With r²SCAN+rVV10 with HSE06 band edges, we obtain for a film of AlB2-type YSi2(10-11) on CuGaSe2(110) (remark: this method failed a lab check: a barrier's change between two metals on one substrate) an n-type barrier height of 0.54 eV and a p-type barrier height of 0.82 eV.